First-principles data

Compound & System & Theory & Remark & Infrared intensity per cell for polarization perpendicular to the surface [km/mol] \\
\hline
α-cristobalite SiO2(101) with 4.9 single silanols per nm² & band of the O-H stretch of weakly hydrogen-bonded OH bonded to Si (the lower in wavenumber of 2 such; 3 modes per cell) at the reacting site before the step O-SiMe3* + BCl3 → O-BCl2* + SiMe3Cl (earlier: SiMe3(NMe2) binds at O-H and loses NMe2 as HNMe2), 1.6 nm² cell & rev-vdW-DF2 & not checked against measurements & 44 \\